crystal; system; method; remark; thermochemical threshold energy at 0 K [eV]
dissociative attachment process e + BClBr → Cl⁻ + BBr in the gas phase; -; r2SCAN-D4//ωB97X-D3(BJ); not checked against measurements; 0.40
gas-phase reaction e + HO₂ → O₂ + H⁺ + 2e; parent molecule: hydroperoxyl radical; B2GP-PLYP-D3(BJ)//ωB97X-D3(BJ); not checked against measurements; 15.44
gas-phase electron–Zr(O)H₂ collision process yielding the Zr(O)H⁺ fragment ion, a neutral H atom and 2 free electrons; -; B2GP-PLYP-D3(BJ)//ωB97X-D3(BJ); not checked against measurements; 9.85
dissociative attachment process e + CF₃SO₃H → H⁻ + CF₃SO₃ in the gas phase; parent molecule: trifluoromethanesulfonic acid; CCSD(T)//ωB97X-D3(BJ); not checked against measurements; 3.99
gas-phase ion-pair formation e⁻ + YCp3 → YCp2⁺ + Cp⁻ + e⁻; -; B2GP-PLYP-D3(BJ)//ωB97X-D3(BJ); not checked against measurements; 7.13
electron-impact cracking of ZrCl₃(OAc) gas to ZrCl₃⁺ + OAc + 2e⁻; -; PBE0-D3(BJ)//ωB97X-D3(BJ); not checked against measurements; 12.92
gas-phase dissociative electron attachment e⁻ + GeH2(iBu) → GeH(iBu)⁻ + H; -; ωB97M-V//ωB97X-D3(BJ); not checked against measurements; 1.51
gas-phase ion-pair formation e⁻ + Co(CO)2(NO)(CNMe) → Co(CO)(NO)(CNMe)⁻ + CO⁺ + e⁻; CNMe: methyl isocyanide; r2SCAN-D4//ωB97X-D3(BJ); "not checked against measurements; the double hybrid and the other functionals disagree"; 14.23
gas-phase ion-pair formation e⁻ + Ir(Me-amd) → Ir⁻ + Me-amd⁺ (rearranged) + e⁻; Me-amd: N,N'-dimethylacetamidinato; ωB97M-V//ωB97X-D3(BJ); not checked against measurements; 9.71
breakup of a free Te(NH₂) molecule into atomic tellurium and NH₂⁻ on electron capture; -; B2GP-PLYP-D3(BJ)//ωB97X-D3(BJ); not checked against measurements; 1.54
gas-phase dissociative ionization e⁻ + Ru(PhEt)(cod) → Ru(cod)⁺ + PhEt + 2 e⁻; PhEt: ethylbenzene, cod: 1,5-cyclooctadiene; r2SCAN-D4//ωB97X-D3(BJ); not checked against measurements; 8.63
dissociative attachment process e + TiCl₄ → Cl⁻ + TiCl₃ in the gas phase; -; r2SCAN-D4//ωB97X-D3(BJ); not checked against measurements; 0.58
the gas-phase dissociative electron attachment e⁻ + Hf(O)H → HfH⁻ + O; -; r2SCAN-D4//ωB97X-D3(BJ); not checked against measurements; 7.58
gas-phase dissociative electron attachment e⁻ + c-Si5H10 → H9Si5⁻ (SMILES [SiH]1[SiH2][SiH2][SiH2][SiH2]1) + H; parent molecule: cyclopentasilane; B2GP-PLYP-D3(BJ)//ωB97X-D3(BJ); not checked against measurements; 1.26
gas-phase dissociative electron attachment e⁻ + InMe3(NCMe) → InMe2(NCMe) + CH3⁻; NCMe: acetonitrile; PBE0-D3(BJ)//ωB97X-D3(BJ); not checked against measurements; 2.77
GaH₂⁻ formation through loss of neutral NH₂ in DEA to gaseous GaH₂(NH₂); -; ωB97M-V//ωB97X-D3(BJ); not checked against measurements; 2.78